Calculated properties

Y6OsCdZn (Immm) | r²SCAN | formation energy: -0.26 eV/atom